First-principles data

LAK on r²SCAN geometries predicts that a Zn atom (bonded to 3 O; to 4 O without the defect; 1.99 Å from the defect) at an O vacancy (charge 0; the missing O was bonded to 1 In, 1 Ga and 2 Zn; nearest metals In at 1.9 Å, Zn at 2.0 Å, Zn at 2.2 Å, Ga at 2.3 Å and Zn at 3.6 Å) in amorphous InGaZnO4 of low density (5.53 g/cm³) (remark: such values missed their lab check; a learned potential made the glass) has a quadrupole coupling C_Q of ⁶⁷Zn of 28.0 MHz.